Simulation summary

Er2V2O7 (space group Fd-3m) was studied in r2SCAN, where its spectral width of the hyperbolic region equals 0.00 eV, its C* (CIE L*C*h) equals 3, its lightness L* equals 55, its colour coordinate a* equals -3, its yellowness (b*) equals -2 and its flat-surface solar absorptance equals 79 %.

GaTi4N3 (space group P63/mmc) was studied in r2SCAN, where its spectral width of the hyperbolic region equals 0.00 eV, its C* (CIE L*C*h) equals 12, its lightness L* equals 84, its colour coordinate a* equals -1, its yellowness (b*) equals 12 and its minimum plasma energy over polarizations equals 1.70 eV.

Within r2SCAN, Tb2Co3Ge5 (space group Ibam) is found to have a spectral width of the hyperbolic region of 0.00 eV, a C* (CIE L*C*h) of 2, a lightness L* of 73, a colour coordinate a* of -1, a yellowness (b*) of -1 and a minimum plasma energy over polarizations of 2.54 eV.

Within r2SCAN, Hf3O (space group R-3c) is found to have a spectral width of the hyperbolic region of 0.00 eV, a C* (CIE L*C*h) of 4, a lightness L* of 74, a colour coordinate a* of 4, a yellowness (b*) of -2 and a minimum plasma energy over polarizations of 1.85 eV.

Within r2SCAN, ordered Hf0.5Ti0.5N (space group R-3m) is found to have a spectral width of the hyperbolic region of 0.00 eV, a C* (CIE L*C*h) of 26, a lightness L* of 89.4, a colour coordinate a* of -2, a yellowness (b*) of 26 and a minimum plasma energy over polarizations of 6.43 eV.

Within r²SCAN+rVV10, Sr6Sb3O (space group Cmc21) is found to have a spectral width of the hyperbolic region of 0.12 eV, a C* (CIE L*C*h) of 6, a lightness L* of 62, a colour coordinate a* of -1, a yellowness (b*) of -6 and a minimum plasma energy over polarizations of 1.02 eV.

Hf2Ti3C4 (space group C2/m) was studied in r2SCAN, where its spectral width of the hyperbolic region equals 0.00 eV, its C* (CIE L*C*h) equals 1, its lightness L* equals 72, its colour coordinate a* equals 0.00, its yellowness (b*) equals -1 and its minimum plasma energy over polarizations equals 2.47 eV.

Within r2SCAN, W3Ni2N (space group P4132) is found to have a spectral width of the hyperbolic region of 0.00 eV, a C* (CIE L*C*h) of 2, a lightness L* of 81.3, a colour coordinate a* of -1, a yellowness (b*) of 2 and a minimum plasma energy over polarizations of 1.57 eV.

Within r2SCAN, CaNi2Ge2 (space group I4/mmm) is found to have a spectral width of the hyperbolic region of 0.00 eV, a C* (CIE L*C*h) of 6, a lightness L* of 68, a colour coordinate a* of 5, a minimum plasma energy over polarizations of 5.29 eV and a plasma frequency anisotropy ωp,mid/ωp,max along the principal axes of 1.

Zr4GeC3 (space group P63/mmc) was studied in r2SCAN, where its spectral width of the hyperbolic region equals 0.00 eV, its C* (CIE L*C*h) equals 3, its lightness L* equals 75, its colour coordinate a* equals 2, its yellowness (b*) equals 2 and its minimum plasma energy over polarizations equals 3.86 eV.

Within r²SCAN+rVV10, La3TeS2 (space group P-3m1) is found to have a spectral width of the hyperbolic region of 0.00 eV, a C* (CIE L*C*h) of 27, a lightness L* of 53, a colour coordinate a* of 26, a yellowness (b*) of 9.4 and a minimum plasma energy over polarizations of 3.70 eV.

Within r2SCAN, Y3Th (space group P63/mmc) is found to have a spectral width of the hyperbolic region of 0.00 eV, a C* (CIE L*C*h) of 1, a lightness L* of 82, a colour coordinate a* of -1, a yellowness (b*) of -1 and a minimum plasma energy over polarizations of 2.58 eV.

Within r2SCAN, CaCu5-type LaNi5 (space group P6/mmm) is found to have a spectral width of the hyperbolic region of 0.00 eV, a C* (CIE L*C*h) of 4, a lightness L* of 83, a colour coordinate a* of -1, a yellowness (b*) of 4 and a minimum plasma energy over polarizations of 3.69 eV.

BaNb4O6 (space group P4/mmm) was studied in r2SCAN, where its spectral width of the hyperbolic region equals 0.00 eV, its C* (CIE L*C*h) equals 13, its lightness L* equals 71, its colour coordinate a* equals -2, its yellowness (b*) equals 12 and its minimum plasma energy over polarizations equals 2.93 eV.

Ta8Mn (space group I4/mmm) was studied in r2SCAN, where its spectral width of the hyperbolic region equals 0.00 eV, its C* (CIE L*C*h) equals 1, its lightness L* equals 78, its colour coordinate a* equals 0.00, its yellowness (b*) equals 1 and its minimum plasma energy over polarizations equals 4.86 eV.

Within r2SCAN, Sr2CuGa (space group R3m) is found to have a spectral width of the hyperbolic region of 0.00 eV, a C* (CIE L*C*h) of 5, a lightness L* of 83, a colour coordinate a* of -1, a yellowness (b*) of 5 and a minimum plasma energy over polarizations of 3.24 eV.

Within r2SCAN, HfMoTc2 (space group Fm-3m) is found to have a spectral width of the hyperbolic region of 0.00 eV, a C* (CIE L*C*h) of 1, a lightness L* of 84.9, a colour coordinate a* of 1, a yellowness (b*) of 1 and a minimum plasma energy over polarizations of 3.86 eV.

Within r2SCAN, YNi3ZnAl (space group P2/m) is found to have a spectral width of the hyperbolic region of 0.00 eV, a C* (CIE L*C*h) of 7, a lightness L* of 81, a colour coordinate a* of -2, a yellowness (b*) of 7 and a minimum plasma energy over polarizations of 4.42 eV.

Within r2SCAN, Sr2Ni3Ge5 (space group Ibam) is found to have a spectral width of the hyperbolic region of 0.00 eV, a C* (CIE L*C*h) of 8, a lightness L* of 73.9, a colour coordinate a* of 3, a yellowness (b*) of 7 and a minimum plasma energy over polarizations of 3.34 eV.

Within r2SCAN, Sc2Pt4GaGe (space group Amm2) is found to have a spectral width of the hyperbolic region of 0.00 eV, a C* (CIE L*C*h) of 3, a lightness L* of 76, a colour coordinate a* of -1, a yellowness (b*) of 3 and a minimum plasma energy over polarizations of 2.54 eV.

Within r2SCAN, Ca7Tl2AlO2 (space group Amm2) is found to have a spectral width of the hyperbolic region of 0.03 eV, a C* (CIE L*C*h) of 6, a lightness L* of 70, a colour coordinate a* of 5, a yellowness (b*) of -4 and a minimum plasma energy over polarizations of 1.49 eV.

Within r2SCAN, TiTaSi (space group Fddd) is found to have a spectral width of the hyperbolic region of 0.00 eV, a C* (CIE L*C*h) of 1, a lightness L* of 77.4, a colour coordinate a* of 1, a yellowness (b*) of -1 and a minimum plasma energy over polarizations of 2.11 eV.

Within r2SCAN, CaAgAs (space group P-62m) is found to have a spectral width of the hyperbolic region of 0.00 eV, a C* (CIE L*C*h) of 8, a lightness L* of 69, a colour coordinate a* of -1, a yellowness (b*) of -8 and a flat-surface solar absorptance of 61 %.

Within r2SCAN, NbRuB (space group Pmma) is found to have a spectral width of the hyperbolic region of 0.00 eV, a C* (CIE L*C*h) of 1, a lightness L* of 80, a colour coordinate a* of 1, a yellowness (b*) of 0.0 and a plasma frequency anisotropy ωp,mid/ωp,max along the principal axes of 0.54.